At the vdW-DF3-opt1 level, a (100) film of NbIr2Cu (about 8 Å thick ({110} on the underlying tetragonal axes), with Ag for the outermost Cu) shows a calculated bandgap energy of 0.0 eV. According to hybrid DFT (HSE06), the La2CoAg(010) surface (P21/m, no. 11) (film 4.5 angstroms in thickness) has a calculated bandgap energy of 0.0 eV. At the hybrid DFT (HSE06) level, Sc2Zr2SeS5 (Pm, no. 6) shows a calculated bandgap energy of 0.0 eV. At the HSE03 level, a (100) surface slab of LaRhPdSbAs (with a thickness of about 9 Å, orientation given in the ordered crystal's own axes) shows a calculated bandgap energy of 0.0 eV.